[GGA-PBEsol] AlCo3Pt2 (P2/m, No. 10): average nearest-neighbor distance at the 12-coordinate Al site = 2.585 angstrom